SnSiS2Se2 (space group P1) / HSE06+D3 / me*: 0.29 m_e
I4SeTl2 (space group I4/mmm, #139) / DFT-r2SCAN / me*: 0.46 m_e
STeW (space group Imm2, #44) / r²SCAN+D3(BJ) / me*: 0.50 m_e
CrITe2 (space group C2/m, #12), two-dimensional structure, 1 layer / rVV10 (remark: doubtful) / me*: 0.98 m_e
Cs5F4H (space group I4/m, #87) / r²SCAN+D3(BJ)-ATM+SOC (remark: doubtful) / me*: 0.67 m_e
TlGa3S4 (space group I422) / DFT-r2SCAN / me*: 0.35 m_e
FeAsO4 (space group Pmn21) / DFT-r2SCAN (remark: not the ground state) / me*: 3.08 m_e
BaI2SSr (space group P1, #1) / rVV10 (remark: doubtful) / me*: 0.81 m_e
Cl6IRb (space group R-3m, #166) / DFT-PBEsol (remark: doubtful) / me*: 0.52 m_e
As4S3Te3 (space group Cm) / rev-vdW-DF2 / me*: 0.16 m_e
yttrium niobium oxide Y3NbO7 (space group C222_1, #20) / OFR2 / me*: 1.16 m_e
InGaAl3P5 (space group R3m) / DFT-PBEsol / me*: 0.35 m_e
Br6CsGeSb (space group P312, #149) / DFT-r2SCAN / me*: 0.71 m_e
Ga2SSe, two-dimensional structure / DFT (LDA) / me*: 0.19 m_e
Ta2WMoO11 (space group R3m) / DFT-HSE06 / me*: 0.71 m_e
H4ISb (space group P4/nmm, #129) / LAK / me*: 1.33 m_e
Pt2SSe2Te (space group P21), sheet, 1 layer / rVV10 / me*: 0.62 m_e
Br5Fr2NbSe (space group I4mm, #107) / r²SCAN+SOC / me*: 1.83 m_e
RaAs2O6 (space group P-31m) / HISS / me*: 0.41 m_e
La2MgO6Si (space group I4/m, #87) / rMS-RPBEl / me*: 0.61 m_e
In3AlGaPAs4 (space group C2) / DFT-r2SCAN / me*: 0.06 m_e
thallium zinc chloride TlZnCl3 (space group C2/m, #12) / r²SCAN+SOC / me*: 0.79 m_e
Ag2As2Si (space group I-42d, #122) / r²SCAN+D3(BJ)-ATM / me*: 0.22 m_e
BiCs6SbTe6 (space group R3m, #160) / DFT-r2SCAN / me*: 0.51 m_e